Computed values

| Formula | Symmetry | Method | Birefringence at 589 nm (if below the direct band gap) | Refractive index n at 589 nm (below the direct band gap) |
|---|---|---|---|---|
| cubic LiScIn2Br6 | Fm-3m | r2SCAN+rVV10 with independent particles and HSE06's gap, at 589 nm | 0.000 | 2.21 |
| orthorhombic scandium oxybromide (ScOBr) | Pmmn | r2SCAN with independent particles and HSE06's gap, at 589 nm | 0.185 | 1.95 |